DFT results

formula & symmetry & functional & result \\
\hline
tetragonal potassium tetrabromoplatinate & P4/mmm, no. 123 & r²SCAN+rVV10 & calculated direct band gap 1.68 eV; calculated band gap with SOC 1.41 eV \\
MgTcBr6 & P-31m & hybrid DFT (HSE06) & calculated direct band gap 2.51 eV \\
tetragonal Cr4F12W & I4/mmm, no. 139 & hybrid DFT (HSE06) & calculated direct band gap 2.78 eV \\
monoclinic CeLa2Se6Tl3 & C2/m, no. 12 & hybrid DFT (HSE06) & calculated direct band gap 2.58 eV \\
orthorhombic Ba2CuS5Te & Cmc2_1, no. 36 & r²SCAN+rVV10 & calculated direct band gap 0.24 eV; calculated band gap with SOC 0.23 eV \\
cubic Cr4InLiS8 & F-43m, no. 216 & hybrid DFT (HSE06) & calculated direct band gap 1.84 eV \\
orthorhombic ordered K0.75Na0.25Te & Immm, no. 71 & hybrid DFT (HSE06) & calculated direct band gap 1.21 eV; calculated band gap with SOC 0.55 eV; calculated spin-orbit-corrected direct band-gap energy 1.18 eV \\
orthorhombic Ba3OP2 & Pbam, no. 55 & hybrid DFT (HSE06) & calculated direct band gap 1.05 eV; calculated band gap with SOC 1.05 eV \\